Calculated properties

DFT (r2SCAN) run on Sc-site Ru at the Σ11 (113) symmetric grain boundary ([1-10] tilt axis) of L12-type Al3Sc, site of lowest segregation energy, one solute atom per 1.11 nm² finished: shortest Ru-Al distance from the solute = 2.50 Å, shortest Ru-Sc distance from the solute = 3.05 Å, Bader charge of the ruthenium solute = -3.12 e, volume of the Voronoi polyhedron around the Ru solute = 15.9 Å3